Computed values

CdBeO2 (Pmn21)
functional: DFT-r2SCAN
lowest optical phonon at the zone centre (negative if imaginary): 71.95 cm⁻¹

Ru3ZrB (Pm-3m)
functional: DFT-r2SCAN
lowest optical phonon at the zone centre (negative if imaginary): 148.9 cm⁻¹

GaFe (Cmcm)
functional: MACE-MPA-0 (machine-learned potential)
remark: not the ground state; doubtful: it relaxed to a cell whose proportions differ from the given one's by over 8%
lowest optical phonon at the zone centre (negative if imaginary): -49.83 cm⁻¹

ZnCdMgTe3 (Imm2)
functional: DFT-r2SCAN
lowest optical phonon at the zone centre (negative if imaginary): 38.74 cm⁻¹
mean lattice thermal conductivity at 300 K: 5.827 W/(m K)
mean lattice thermal conductivity at 300 K with a single isotope of each element: 5.992 W/(m K)

AgY2Cd (P4/mmm), at the lattice parameters of MgY2Ag
functional: PET-MAD-S 1.6 (machine-learned potential)
lowest optical phonon at the zone centre (negative if imaginary): 79.52 cm⁻¹

PbSn2Si5 (P-42m), under uniaxial strain of -0.75% in the [001] direction
functional: DFT-r2SCAN
lowest optical phonon at the zone centre (negative if imaginary): 59.62 cm⁻¹

Ba3In2O6 (I4/mmm), +2% biaxial strain in the (110) plane
functional: DFT-PBEsol
lowest optical phonon at the zone centre (negative if imaginary): 41.85 cm⁻¹
mean electronic relative permittivity: 4.786
long-wavelength refractive index (mean over directions): 2.188

In2ZnLaCd (I-4m2)
functional: PET-MAD-S 1.6 (machine-learned potential)
lowest optical phonon at the zone centre (negative if imaginary): 34.17 cm⁻¹

ordered AlAs0.4P0.6 (R3m), -0.75% (0001) biaxial strain
functional: DFT-PBEsol
lowest optical phonon at the zone centre (negative if imaginary): 57.35 cm⁻¹
mean electronic relative permittivity: 8.731
long-wavelength refractive index (mean over directions): 2.955
birefringence (extraordinary less ordinary index): 0.012

Rh2ZnB2 (I4/mmm)
functional: DFT-HSE06
lowest optical phonon at the zone centre (negative if imaginary): 163.7 cm⁻¹

AgNi4La (F-43m)
functional: DFT-r2SCAN
lowest optical phonon at the zone centre (negative if imaginary): 105.3 cm⁻¹

ordered Zn0.5Hg0.5S0.25Se0.25Te0.5 (Cmm2)
functional: PET-OMAD-S (machine-learned potential)
lowest optical phonon at the zone centre (negative if imaginary): 10.23 cm⁻¹

magnesium orthosilicate (I-42d), under 1.5 GPa pressure
functional: DFT-PBEsol
lowest optical phonon at the zone centre (negative if imaginary): 139.0 cm⁻¹
mean electronic relative permittivity: 2.860
long-wavelength refractive index (mean over directions): 1.691
birefringence (extraordinary less ordinary index): -0.018
measured: Mg2SiO4 (forsterite, Pnma) at ambient pressure: refractive index = 1.63 (at 589 nm, single listed value), size of the birefringence = 0.035 (at 589 nm, gamma minus alpha)

SnLu4C2Sb (P-6m2), at the lattice parameters of Sc4SnC2Sb
functional: DFT-r2SCAN
lowest optical phonon at the zone centre (negative if imaginary): 50.53 cm⁻¹

TlNaI2 (R3m)
functional: DFT-r2SCAN
lowest optical phonon at the zone centre (negative if imaginary): 42.76 cm⁻¹
mean electronic relative permittivity: 4.089
long-wavelength refractive index (mean over directions): 2.022
birefringence (extraordinary less ordinary index): 0.093

Ta2Nb4CN2 (C2)
functional: DFT-PBEsol
lowest optical phonon at the zone centre (negative if imaginary): 136.1 cm⁻¹
electron-phonon coupling constant λ: 0.288
electrons' mean free path at 300 K: 8.120 nm

LaLi3As2 (P-3m1)
functional: DFT-r2SCAN
lowest optical phonon at the zone centre (negative if imaginary): 106.6 cm⁻¹

cubic dicalcium stannide
functional: optB86b-vdW
lowest optical phonon at the zone centre (negative if imaginary): 147.1 cm⁻¹

MoTi5 (P-1)
functional: DFT-HSE06
lowest optical phonon at the zone centre (negative if imaginary): 111.4 cm⁻¹

RhZr2Mg (P4mm)
functional: MACE-MPA-0 (machine-learned potential)
lowest optical phonon at the zone centre (negative if imaginary): 108.9 cm⁻¹

magnesium sulfide (R3m)
functional: SG4
lowest optical phonon at the zone centre (negative if imaginary): 71.10 cm⁻¹
mean electronic relative permittivity: 4.144
long-wavelength refractive index (mean over directions): 2.036
birefringence (extraordinary less ordinary index): 0.020
measured: MgS (B1, Fm-3m): refractive index = 2.271 (at 589 nm); MgS (rock salt, Fm-3m): electronic permittivity = 5.1

YAcNa2S4 (P2/m), under 1.5 GPa pressure
functional: DFT-HSE06
lowest optical phonon at the zone centre (negative if imaginary): 60.95 cm⁻¹

AuPd2V (P4/mmm)
functional: rev-vdW-DF2
lowest optical phonon at the zone centre (negative if imaginary): 77.38 cm⁻¹

Mo2CaO4 (I41/amd)
functional: DFT-r2SCAN
lowest optical phonon at the zone centre (negative if imaginary): -176.2 cm⁻¹